First-principles data

AlGaN2 (R3m) (uniaxial [1-100] strain of +0.5%) was studied in mBJ, where its theoretical energy gap equals 3.71 eV.

wurtzite ZnS (P6_3mc) ((0001)-plane biaxial strain: +2%) was studied in DFT (PBEsol), where its out-of-plane strain ε⊥ for the (0001) orientation equals -1.223 %.

Hf2CO (R3m) was studied in SevenNet-0 (machine-learned potential) (remark: doubtful: it relaxed to a cell whose proportions differ from the given one's by over 8%; without LO-TO splitting), where its highest Γ-point phonon frequency equals 514 cm^-1.

Within DFT (PBEsol), GaLi (Fd-3m) ((001)-plane biaxial strain: -3%) is found to have a c-axis Drude plasma frequency of 3.698 eV, a ρ0λ averaged over transport directions of 32.23 10⁻¹⁶ Ω m², a ρλ along the c-axis of 24.74 10⁻¹⁶ Ω m², an E_strained − E_unstrained of 6.330 meV atom⁻¹, an average in-plane normal stress (+ tensile, − compressive) of -2.588 GPa and an avg. Fermi velocity vF of 5.976 10⁵ m/s.